Computed values

SevenNet-l3i5+D3(BJ) (machine-learned potential) predicts that ordered CuIn0.5Ga0.5O2 (P-3m1, no. 164) has a C44 of 24.75 GPa, a Poisson's ratio (Voigt–Reuss–Hill average) of 0.364, a polycrystalline longitudinal elastic wave velocity vl of 5.750 km/s, a polycrystalline shear wave velocity of 2.657 km/s and an elastic Debye temperature θD of 384.5 K.
DFT (PBE) predicts that ordered InP0.5As0.5 (P-4m2, no. 115) (remark: doubtful: the k-mesh, or the interpolation on it, may be too coarse) has a C44 of 32.12 GPa, a Poisson's ratio (Voigt–Reuss–Hill average) of 0.306, a Vickers hardness predicted by an empirical model of 3.606 GPa, a polycrystalline longitudinal elastic wave velocity vl of 4.147 km/s, a polycrystalline shear wave velocity of 2.192 km/s and an elastic Debye temperature θD of 240.2 K.
PET-OMAD-S (machine-learned potential) predicts that In2NAs (P-4m2, no. 115) (cell parameters taken from In2NP) has a C44 of 26.27 GPa, a Poisson's ratio (Voigt–Reuss–Hill average) of 0.374, a polycrystalline longitudinal elastic wave velocity vl of 4.697 km/s, a polycrystalline shear wave velocity of 2.108 km/s and an elastic Debye temperature θD of 260.6 K.
EAM (force field) gives FeCo3Pt2 (P3m1) a C44 of 54.82 GPa, a Poisson's ratio (Voigt–Reuss–Hill average) of 0.376, a polycrystalline longitudinal elastic wave velocity vl of 4.419 km/s, a polycrystalline shear wave velocity of 1.968 km/s and an elastic Debye temperature θD of 284.9 K.
PET-MAD-S 1.6 (machine-learned potential) predicts that the ruthenium tungsten carbide RuWC2 (P3m1, no. 156) has a C44 of 2.24 GPa and a Poisson's ratio (Voigt–Reuss–Hill average) of 0.469.
MACE-MPA-0 (machine-learned potential) gives the indium gallium selenide InGaSe3 (P63/mmc, no. 194) a C44 of 19.32 GPa.
PET-MAD-S 1.6 (machine-learned potential) predicts that ordered W0.5Mo0.5O3 (P4/mmm, no. 123) has a C44 of 63.24 GPa, a Poisson's ratio (Voigt–Reuss–Hill average) of 0.275, a polycrystalline longitudinal elastic wave velocity vl of 8.091 km/s, a polycrystalline shear wave velocity of 4.509 km/s and an elastic Debye temperature θD of 625.5 K.
PET-OMat-S (machine-learned potential) gives ordered Si1.5Ge0.5C (P63mc, no. 186) a C44 of 49.13 GPa, a Poisson's ratio (Voigt–Reuss–Hill average) of 0.313, a Vickers hardness predicted by an empirical model of 8.840 GPa, a polycrystalline longitudinal elastic wave velocity vl of 7.526 km/s, a polycrystalline shear wave velocity of 3.928 km/s and an elastic Debye temperature θD of 553.7 K.